First-principles data

We ran HSE06 on r2SCAN+rVV10 geometries on a bilayer of MoSiGeN4 (N-Si-N-Mo-N-Ge-N from the bottom) on MoSiGeN4 (N-Ge-N-Mo-N-Si-N from the bottom) in AbBcBbA CbBaBbC stacking (sites lettered from the bottom, anions in capitals) (remark: not checked against measurements) and found that its calculated band gap is 1.86 eV.

We ran PBE0-D3(BJ)/SMD//B3LYP-D4 on the aqueous cleavage of the In-O bond of [In(OH)3-OSi(OH)3]⁻ (a cluster model of a silicate of In) by HF with H3O⁺ (3 more waters included explicitly, 1 mol dm⁻³ etchant with its components already associated, metal first takes up the new ligand) (remark: this method missed its lab check; the metal has fewer neighbors than in many solids, so may react far more easily than its film; the metal may hold too few waters; ωB97M-V's barriers on metals are below measured ones; forms with a further bridge, which can be much lower, were left out) and found that its maximum Gibbs energy rise from the reactants or any minimum to a later transition state at 25 °C is 34.0 kJ/mol and its base-10 logarithm of the per-bond Eyring rate in s⁻¹ at 25 °C and a pre-associated etchant concentration of 1 mol L⁻¹ is 6.8.